Simulation summary

crystal & functional & log10 of the holes per cm³ & acceptor level [eV] & log10 of the solubility per cm³ & supersaturation [eV] \\
\hline
WS2, doped with 10^20.27 cm⁻³ Nb, grown at 1100 °C with anion share 0.4 & VASP (PBEsol) & 20.27 & 0.110 & 20.71 & -0.297 \\